Simulation summary

* ordered Mg0.25Cd0.75S0.25Te0.75 (P3m1): PBEsol ΘD (elastic) 174.4 K
* ordered CdSiP0.5Sb1.5 (C2): SG4 ΘD (elastic) 243.9 K
* InTi (Pmma): PBEsol ΘD (elastic) 323.2 K
* Zn6SSe4Te (P3m1): PBEsol ΘD (elastic) 269.5 K
* PtHfSi (P-62m): PBEsol ΘD (elastic) 335.1 K
* Ru2NiGa (P4/mmm): r2SCAN ΘD (elastic) 468.6 K
* BeBaSi (Pnma): r2SCAN ΘD (elastic) 251.7 K
* ordered In0.5Ga0.5 (P-6m2): PBEsol ΘD (elastic) 73.26 K
* ordered NbW0.5Mo0.5 (P4mm): PBEsol ΘD (elastic) 365.5 K
* Li2GeS3 (lithium metathiogermanate) (Cc): PBEsol ΘD (elastic) 298.1 K
* KCsTe (P4/nmm): PBEsol ΘD (elastic) 120.1 K
* MgCd6S7 (R3m): PBEsol ΘD (elastic) 229.5 K
* InCd2NaSe4 (I-42m): PBEsol ΘD (elastic) 162.4 K
* ordered KAuI0.5Cl1.5 (Cm): PET-OMAD-S (machine-learned potential) ΘD (elastic) 74.90 K
* Be2SrPAs (I4mm): r2SCAN ΘD (elastic) 390.5 K
* Ni2PdW (I-4m2): PBEsol ΘD (elastic) 397.8 K
* CaSO4 (calcium sulfate) (Pmn21): PBEsol ΘD (elastic) 424.7 K
* SnTiS4 (I-4): PBEsol ΘD (elastic) 195.6 K
* HfZnSc2O6 (R3): PBEsol ΘD (elastic) 480.1 K
* AgPd2W (P4/mmm): PBEsol ΘD (elastic) 325.2 K
* GaGe2Sb (I-42d): PBEsol ΘD (elastic) 281.0 K
* MgCs2C2O6 (R-3m): PBEsol (remark: doubtful: it relaxed to a cell whose proportions differ from the given one's by over 8%) ΘD (elastic) 267.6 K
* WRu3C4 (R3m): PBEsol ΘD (elastic) 323.5 K
* CsNa2I3 (P-3m1): LDA ΘD (elastic) 143.8 K
* ordered Mg0.5Zn0.5Se0.5Te0.5 (R3m): PBEsol ΘD (elastic) 222.6 K
* SnGe2C (R3m): LDA ΘD (elastic) 411.7 K
* YRh2Sn (I4/mmm): PBEsol ΘD (elastic) 308.0 K
* ZnAgPd2 (P4/mmm): PBEsol ΘD (elastic) 294.6 K
* RuSbAs (Pmn21): PBEsol ΘD (elastic) 411.0 K
* Al3PAs2 (Pmm2): PET-OMat-S+D3(BJ) (machine-learned potential) ΘD (elastic) 418.5 K
* PtSrSO6 (P312): PBEsol ΘD (elastic) 426.9 K
* CdGeO3 (cadmium metagermanate) (R-3c): MACE-MPA-0 (machine-learned potential) ΘD (elastic) 499.3 K